| Crystal | Method | Remark | Result |
|---|---|---|---|
| Σ57 (445)[1-10] symmetric tilt grain boundary in CsCl-type RhAl | r2SCAN + Landauer transport | this method missed its lab check on pure metals' clean boundaries; a lower structure may exist; may not be converged | specific resistance (resistance × area) 2.94 fΩ m²; 1 − T̄ (T̄ = mean electron transmission probability) 55.3 %; Landauer G/A 0.1878 ×10¹⁵ S/m² |
| the Σ31 (651)[-111] symmetric tilt grain boundary in bcc Ta | PBEsol + SOC + Landauer transport | the same calculation in r2SCAN missed its lab check; may depend on the cell's size | specific resistance (resistance × area) 0.505 fΩ m²; 1 − T̄ (T̄ = mean electron transmission probability) 46.9 %; Landauer G/A 0.9294 ×10¹⁵ S/m² |
| asymmetric 51.7° grain boundary (6 -8 5)/(2 0 -1) (Σ25) in fcc Ir | LAK + Landauer transport | the same calculation in r2SCAN missed its lab check | specific resistance (resistance × area) 0.637 fΩ m²; mean reflection coefficient for electrons arriving from the (6 -8 5) grain 54.1 %; mean reflection coefficient for electrons arriving from the (2 0 -1) grain 56.8 %; Landauer G/A 0.8711 ×10¹⁵ S/m² |
| Σ33 (714)[11-2] symmetric tilt grain boundary in CsCl-type IrAl | PBEsol + SOC + Landauer transport | the same calculation in r2SCAN missed its lab check on pure metals' clean boundaries; may not be converged | specific resistance (resistance × area) 7.96 fΩ m²; 1 − T̄ (T̄ = mean electron transmission probability) 71.1 %; Landauer G/A 0.08937 ×10¹⁵ S/m² |